First-principles data

Within DFT-LDA, cubic V6FeNi (Pm-3, no. 200) is found to have an atomic volume of 11.9 Å3/atom.

Within GGA-PBEsol, orthorhombic PtPdGeSi (Pmc21, no. 26) (under uniaxial strain of +1.6% in the [001] direction, other dimensions fixed) is found to have a calculated electronic band gap of 0.00 eV.

rhombohedral ordered ZnSe0.5Te0.5 (R3m, no. 160) (under uniaxial strain of +2% in the [0001] direction, other dimensions fixed) was studied in Stillinger-Weber (force field) (remark: without LO-TO splitting), where its maximum zone-center phonon frequency (no LO-TO splitting) equals 309 cm⁻¹.

Within HSE06@PBE, orthorhombic HGaO2 (Pnnm, no. 58) is found to have a calculated electronic band gap of 4.63 eV. Experimentally, HGaO2 (α, Pnma) has an optical gap of 5.27 eV (direct allowed transition, sol-gel dip-coated film on quartz, UV-VIS absorption).

Within GGA-PBEsol, hexagonal Ru2Ni2GeSi (P-6m2, no. 187) is found to have a density of electronic states g(E) within roughly 0.2 eV on either side of the Fermi level of 0.793 states/eV per atom.

cubic perovskite CsGeI3 was studied in GGA-PBEsol (remark: doubtful: the gap is so narrow that the bands may be inverted), where its CBM effective mass equals 0.06 mₑ.

Within DFT-LDA, w-BN (P63mc) (-1.5% uniaxial strain along [0001]) is found to have an a-axis lattice constant of 2.526 angstrom, a lattice parameter c of 4.113 angstrom, a mass density of 3.628 g/cm³, a mean NN distance of 1.541 angstrom, a shortest B–neighbor distance in the first coordination shell of 1.541 angstrom and a distance from B to its farthest first-shell neighbor of 1.546 angstrom. As measured, unstrained BN (wurtzite, P63mc) has a = 2.555, c = 4.21 Å (298 K) and a density of 3.47 g/cm³ (calculated from X-ray data).

Within GGA-PBEsol, Zn4S3O (Cm) (-2.4% biaxial strain in the (010) plane) is found to have a distance from O to its farthest first-shell neighbor of 2.115 angstrom and an out-of-plane strain ε_⊥ for the (010) orientation of 2.413 %.

monoclinic ordered Mg0.5Zn0.5O (Cm, no. 8) was studied in GGA-PBE, where its CBM effective mass equals 0.26 mₑ.

monoclinic LiAsF4 (C2/m, no. 12) was studied in r²SCAN+D3(BJ), where its K_0 equals 32 GPa.

tetragonal KLiH2O2 (P-4m2, no. 115) was studied in GGA-PBEsol, where its E_f equals -1.27 eV/atom.

Within GGA-PBEsol, orthorhombic ordered Hf0.25Ti0.75O2 (Cmmm, no. 65) (uniaxial strain ∥ [010]: +1.5%) is found to have an atomic volume of 11.0 Å3/atom.

Within PET-OMAD-S+D3(BJ) (machine-learned potential), hexagonal ordered In0.5Ga0.5Te (P-6m2, no. 187) is found to have an atomic volume of 30.2 Å3/atom.

orthorhombic ordered Si0.5Sn0.5 (Pmma, no. 51) (-3.6% biaxial strain parallel to (100), zero out-of-plane strain) was studied in vdW-DF-C09 (remark: without LO-TO splitting), where its maximum zone-center phonon frequency (no LO-TO splitting) equals 442 cm⁻¹.

monoclinic ordered Hf0.5Zr0.5I4 (P2, no. 3) was studied in PBE+D3(BJ), where its E_f equals -1.26 eV/atom.

tetragonal LaRu2Ge2 (I4/mmm, no. 139) (at 8 gigapascals) was studied in r²SCAN+rVV10, where its density of electronic states g(E) within roughly 0.2 eV on either side of the Fermi level equals 0.415 states/eV per atom.

Within rev-vdW-DF2, trigonal MoCrS2Se2 (P3m1, no. 156) (under biaxial strain of +2.4% in the (0001) plane) is found to have an energy relative to the unstrained structure of 13.02 meV/atom and a mean in-plane normal stress in the tension-positive convention of 4.777 GPa.

monoclinic ordered In0.5Ga0.5As (Cm, no. 8) (44% unlike-species pairs, Cm ordering) was studied in PET-MAD-S 1.6+D3(BJ) (machine-learned potential), where its atomic volume equals 25.2 Å3/atom.

Within GGA-PBEsol, cubic Ag2NiSn (Fm-3m, no. 225) (at 6 gigapascals) is found to have an atomic volume of 15.6 Å3/atom.

Within GGA-PBE, Ruddlesden-Popper Sr2SnO4 (I4/mmm) is found to have an atomic volume of 15.4 Å3/atom.

CuPt-ordered In0.5Ga0.5Sb was studied in GGA-PBE, where its K_0 equals 40 GPa.

orthorhombic InGaAlP3 (Imm2, no. 44) was studied in GW (G₀W₀@PBE), where its calculated electronic band gap equals 2.11 eV.

Within r2SCAN meta-GGA, tetragonal PbBiGaTe4 (I-4m2, no. 119) is found to have a mass density of 6.837 g/cm³, a mean NN distance of 2.913 angstrom, an a-axis lattice constant of 6.271 angstrom, a lattice parameter c of 12.30 angstrom and an average nearest-neighbor distance at the 6-coordinate Ga site of 2.996 angstrom.

Within SCAN, tetragonal Zr2HfCN2 (I4/mmm, no. 139) is found to have a density of electronic states g(E) within roughly 0.2 eV on either side of the Fermi level of 0.249 states/eV per atom.